compound  case  functional  remark  EB(Zr 3d5/2) − EB(substrate Zr 3d5/2) [eV]
hydroxyl-covered monoclinic ZrO2(-111) with a bridging OH density of 4.5 × 10¹⁴ cm⁻²  surface Zr atom (bonded to 6 O, and to N of the adsorbate; 1.6 Å below the adsorbate-free surface's top heavy atom) beside intact adsorbed NF3, at a coverage of 0.75/nm²  HSE06 ΔSCF on r²SCAN+rVV10 geometries  its lab check passed, but had no case like this; at best metastable, as a reacted form is lower; less sure for a transition metal in a compound  -0.24